Simulation summary

| compound | space group | theory | remark | formation energy per atom [eV per atom] |
|---|---|---|---|---|
| K3Au2I | P4/mmm | DFT (r2SCAN) | - | -0.78 |
| TaTiMo2 | C2/m | r²SCAN+D3(BJ)-ATM+SOC | - | -0.07 |
| RbBrF2 | P63/mmc | r²SCAN+D3(BJ) | - | -1.96 |
| Ti2ZrS5Se | P3m1 | SCAN+rVV10 | - | -1.59 |
| Cs3La3S3Te2Se | Cm | DFT (r2SCAN) | - | -2.02 |
| ordered In0.25Al0.75P0.75Sb0.25 | Amm2 | vdW-DF-cx | - | -0.31 |
| Ga3Al2BP6 | P3m1 | DFT (r2SCAN) | - | -0.45 |
| Mg3AgAl3Ge2 | P-62m | SCAN+rVV10 | doubtful: it includes the strain energy of another functional's geometry | -0.20 |
| V6Zn2C | I4/mmm | PET-OMat-S (machine-learned potential) | - | -0.12 |
| Ta3TiCN3 | Pm | DFT-PBEsol | - | -1.11 |
| ordered GaP0.25As0.75 | Pmm2 | PET-OMat-S (machine-learned potential) | - | -0.35 |
| K2CuIrH6 | P-3m1 | MACE-MPA-0+D3(BJ) (machine-learned potential) | - | -0.33 |
| SSe2 | P41212 | DFT (r2SCAN) | - | 0.34 |
| SrAg2S2 | I41/amd | PET-OMAD-S (machine-learned potential) | - | -0.89 |
| ordered MgGe2Te1.5Se1.5 | Cm | DFT (LDA) | doubtful: it includes the strain energy of another functional's geometry | -0.41 |
| Ti2MoAu | P4/mmm | OFR2 | - | -0.37 |
| ZnGaAl | F-43m | DFT (LDA) | - | 0.02 |
| Zr2VB4 | Immm | PET-OMAD-S (machine-learned potential) | - | -0.76 |
| Ca3Si5 | P-62m | DFT (LDA) | - | -0.47 |
| ordered Sc2Se1.5S0.5Te | C2 | PET-MAD-S 1.6 (machine-learned potential) | - | -1.81 |
| NaAgCdGeSe4 | I-4 | DFT-PBEsol | - | -0.47 |
| Ti6RhNi | Pm-3 | hybrid DFT (HSE06) | - | -0.28 |
| Ta8CoSi3 | P422 | DFT (LDA) | - | -0.53 |
| ordered Mg0.75Cd0.25O | Cmmm | AM05 | - | -2.38 |